First-principles data

gaseous SiH2(OPh), name: dihydrido(phenoxo)silicon
functional: ωB97M-V//ωB97X-D3(BJ)
remark: not checked against measurements
adiabatic electron affinity: 1.80 eV

surface reaction CH3NC(CH2)O_ads → CH3NC(CH)O_ads + H_ads on single-crystal Ru(10-11)
functional: optB88-vdW//rev-vdW-DF2
remark: not checked against measurements
reaction energy (each species adsorbed separately): -0.12 eV

gas-phase reaction Hf(NHtBu)(OMe)3 → Hf(OMe)3 + NHtBu
functional: r2SCAN-D4//PBE0-D3(BJ)
remark: not checked against measurements
bond dissociation enthalpy at 298 K: 383.3 kJ/mol

amorphous oxide of In and Ga in the atomic ratio 1:1, O atom (bonded to 4 In at 2.10 to 2.25 Å), non-defective cell, melt-quench realization 1
functional: HSE06 on r2SCAN geometries
remark: such values missed their lab check; a learned potential made the glass
quadrupole coupling C_Q of ¹⁷O: -2.04 MHz

bare W(110) vs. a-SiO2 (4.1 OH/nm²), initial uptake of triethylaluminium after the inhibitor (dimethylamino)trimethylsilane (100 Pa; a layer with a one-molecule gap in each cell wherever it stays), at 10 Pa precursor
functional: transition-state theory on optB88-vdW//r2SCAN+rVV10 (no better than guessing on published processes)
remark: r2SCAN+rVV10 missed its lab check on sticking probabilities; first steps on ideal surfaces, not a film's selectivity; one patch of a glass that a learned potential made; the slab has a lower form; this approach missed its lab check on selectivity; uptake on SiO2 may be too high; uptake on W(110) may be too high
log10 of the uptake rate on W(110) over that on SiO2 (150 °C): 0.7
log10 of the uptake rate on W(110) over that on SiO2 (250 °C): 1.7

monoclinic HfZrO4 (HZO) (space group Pc), aluminum substitutional on zirconium next to a nitrogen substitutional on oxygen, ordered phase of the alloy, minimum-energy defect configuration at each q
functional: DFT-r2SCAN
remark: the supercell may bias an open shell's anisotropy; not checked against measurements
slope of the formation energy with tensile biaxial strain in the (001) plane (charge +3, Fermi level at the valence band top): -67 meV/%
slope of the formation energy with tensile strain under uniaxial stress along [100] (charge +3, Fermi level at the valence band top): -58 meV/%

rutile-type TiO2–SiO2 superlattice with (110) interfaces, 1 and 3 cation planes in turn, stress-free, space group Pmm2
functional: r2SCAN+rVV10
remark: not checked against measurements
share of O in the valence band edge: 1
share of Ti in the conduction band edge: 0.85
share of O in the conduction band edge: 0.14

amorphous Si3N4 with NH2 and NH surface densities of 4.3 and 4.3 nm⁻², respectively, C atom (bonded to 3 H and N; one of 2 alike) of intact adsorbed HNMe2, surface concentration Γ = 0.86 nm⁻²
functional: PBEsol ΔSCF on r2SCAN+rVV10 geometries
remark: its lab check passed, but had no case like this; one small patch, and a learned potential made the glass; the surface is metastable, as it has a lower form
core-level C 1s binding energy (from the vacuum level of the adsorbate-free surface, calibrated to one measured line): 289.99 eV